Cs3WO3F3 (R3) | PBEsol (remark: doubtful) | electron effective mass 3.04 m₀
GaAl2B2N5 (Imm2) | r2SCAN | electron effective mass 0.42 m₀
NaClF6 (R-3) | HSE06 | electron effective mass 1.75 m₀
ScInW2O8 (P-3m1) | r2SCAN | electron effective mass 1.22 m₀
YGaTe3 (Cmc2_1) | r2SCAN+rVV10 | electron effective mass 0.28 m₀
CsNaMg2Bi2 (P4mm) | r2SCAN | electron effective mass 0.10 m₀
KYTe2 (P-3m1) | PBEsol | electron effective mass 0.53 m₀
Cs4Sn3PbSb4 (P3m1) | PBEsol (remark: doubtful) | electron effective mass 0.19 m₀
CdN6 (C2) | HISS+SOC | electron effective mass 1.01 m₀
ordered Hg0.25Cd0.75S0.75Te0.25 (R3m) | HSE06 (remark: doubtful: the gap is so narrow that the bands may be inverted) | electron effective mass 0.07 m₀
AgAuAlGaSe4 (I-4) | HSE06 | electron effective mass 0.11 m₀
Zn6S2SeTe3 (P3m1) | r2SCAN+D3(BJ) | electron effective mass 0.16 m₀
Cs3NaTe (Pm-3m) | PBEsol | electron effective mass 0.27 m₀
GaVO4 (Fd-3m) | HSE06 (remark: doubtful) | electron effective mass 1.60 m₀
Cs2BaCl4 (I4/mmm) | r2SCAN+D4 | electron effective mass 0.47 m₀
AlGaTe3 (Cc) | r2SCAN | electron effective mass 0.29 m₀
NaNCO (R3m), external pressure of 10 GPa | LDA | electron effective mass 0.60 m₀
MgGeSb2O8 (C2/m) | r2SCAN+D3(BJ)-ATM | electron effective mass 0.33 m₀
HfRuTe (F-43m) | WC (remark: doubtful: the gap is so narrow that the bands may be inverted) | electron effective mass 0.14 m₀
Rb2SBr4I2 (C2/m) | HSE06 (remark: doubtful) | electron effective mass 0.30 m₀
ordered AsSbS1.5Se1.5 (R3m) | TM | electron effective mass 0.26 m₀
CaPbSeO6 (P312) | SOGGA11 | electron effective mass 0.58 m₀
KLi2F3 (Immm) | r2SCAN+SOC | electron effective mass 0.64 m₀
Ba2TcH7 (Cm) | HSE06 | electron effective mass 0.92 m₀
Ca4AsBiO (I4mm) | HLE16 | electron effective mass 0.35 m₀
Cu2CaSnSe3S (Cm) | r2SCAN | electron effective mass 0.17 m₀
Zr3S2Se4 (P3m1) | r2SCAN+D3(BJ) | electron effective mass 0.56 m₀
ordered BiTeI0.75Cl0.25 (Cm) | rVV10 | electron effective mass 0.25 m₀
Sb2OSTe (C2/m) | rVV10 | electron effective mass 0.35 m₀
ordered Mg2Ta0.5Nb0.5N3 (C2) | r2SCAN | electron effective mass 0.43 m₀
ZrRuTe (F-43m) | LDA (remark: doubtful) | electron effective mass 0.40 m₀
CdSnO3 (R3c) | PBEsol | electron effective mass 0.15 m₀